Ga7BAs4Sb4 (Amm2); DFT (LDA); theoretical gap between the highest occupied and lowest unoccupied levels: 0.075 eV
Al4P3As (Amm2), neutral P vacancy (site 1 of 4), 32-atom cell; OFR2; theoretical gap between the highest occupied and lowest unoccupied levels: 0.000 eV
Ca-Ag compound Ca3Ag8 (Im-3m), strontium substitutional on calcium, doped with 16.7% strontium; SCAN+rVV10; theoretical gap between the highest occupied and lowest unoccupied levels: 0.000 eV
InGa3As4 (P3m1), neutral In-on-As antisite (site 2 of 4), 32-atom cell; hybrid DFT (HSE06); theoretical gap between the highest occupied and lowest unoccupied levels: 0.000 eV
Mg-Nb-Ru-Al compound MgNbRuAl (F-43m), neutral ruthenium on the aluminum site, 32-atom supercell; SCAN; theoretical gap between the highest occupied and lowest unoccupied levels: 0.000 eV
silver rhodium fluoride AgRhF4 (Cmmm), palladium substitutional on rhodium, doped with 12.5% palladium; rVV10; theoretical gap between the highest occupied and lowest unoccupied levels: 0.000 eV
scandium orthovanadate (ScVO4) (C2/c), titanium substitutional on scandium, 1 out of 4; hybrid DFT (HSE06); theoretical gap between the highest occupied and lowest unoccupied levels: 1.892 eV; net magnetic moment of the simulation cell (spin only): 1 μ_B; maximum atom-resolved spin moment: 0.700 μ_B
SnSi2Ge3 (P-4m2), C substituting for Ge (site 2 of 4), 1 in 12; DFT (LDA); theoretical gap between the highest occupied and lowest unoccupied levels: 0.000 eV
Al2In2PSb3 (Pm), germanium substitutional on antimony (site 1 of 3), 1 out of 12; DFT (PBEsol); theoretical gap between the highest occupied and lowest unoccupied levels: 0.000 eV
tantalum tetratelluride (TaTe4) (C2/c); SCAN+rVV10; theoretical gap between the highest occupied and lowest unoccupied levels: 0.000 eV
AlIn5As2Sb4 (Pm), neutral antimony on the indium site (site 3 of 5), 24-atom supercell; r²SCAN-L; theoretical gap between the highest occupied and lowest unoccupied levels: 0.000 eV
Ca2SnO4 (Pbam), Au substituting for Sn, 1 in 4; hybrid DFT (HSE06); theoretical gap between the highest occupied and lowest unoccupied levels: 1.611 eV; net magnetic moment of the simulation cell (spin only): 1 μ_B; maximum atom-resolved spin moment: 0.345 μ_B